Calculated properties

amorphous Zr2Al2O7, one Ne atom, at one cell's bottleneck, in a ring of 3 Al, 2 Zr and 5 O atoms, centred 1.2 Å from the nearest atom of the undisturbed glass, closest contact Ne to O 2.11 Å, at the transition state by r2SCAN+rVV10 (remark: a learned potential made the glass; bonds of the glass change; counted from a lower form of the glass) => Bader charge on Ne -0.05 e, largest single-atom displacement of the glass network 1.08 Å, glass deformation energy E_def 1.52 eV